First-principles data

## Sn_Zn defect near the interface between amorphous Al2O3 and the amorphous InGaZn4O7 beneath it, layer: amorphous Al2O3, distance from interface 2: 0.3 Å, bonded atoms: 3 O
DFT-HSE06 results
remark: one site in one model; a metastable level; this method missed its lab check; includes rebonding
unrelaxed trap level (+1 → 0, initial-state geometry) above the valence band top of amorphous InGaZn4O7: 2.79 eV
lattice relaxation energy following the vertical +1 → 0 transition: 1.10 eV
unrelaxed trap level (0 → +1, initial-state geometry) above the valence band top of amorphous InGaZn4O7: 0.56 eV
lattice relaxation energy following the vertical 0 → +1 transition: 1.13 eV
configuration coordinate displacement ΔQ for the +1/0 transition: 4.0 amu^½ Å

## Al_Hf defect near the interface between amorphous HfO2 and the amorphous InGaZn4O7 beneath it, layer: amorphous HfO2, distance from interface 1: 1.0 Å, bonded atoms: 5 O
DFT-HSE06 results
remark: one site in one model; a metastable level; this method missed its lab check; includes rebonding
unrelaxed trap level (0 → -1, initial-state geometry) above the valence band top of amorphous InGaZn4O7: 2.94 eV
lattice relaxation energy following the vertical 0 → -1 transition: 1.91 eV
configuration coordinate displacement ΔQ for the 0/-1 transition: 8.5 amu^½ Å